{"formula": "amorphous multicomponent oxide with In, Ga and Zn cations in a mole ratio of 3:2:1", "case": "24 Ga atoms, sample 6, generated by quenching, no defect introduced", "xc": "DFT-r2SCAN", "remark": "not checked against measurements; a learned potential made the glass", "standard deviation of the initial-state Ga 1s core-level shift across atoms [eV]": 0.22, "lowest Ga 1s core-electron binding energy (CEBE) shift from the site average in the initial-state picture [eV]": -0.46, "maximum initial-state Ga 1s CLS (site BE minus the atoms' mean BE) [eV]": 0.39}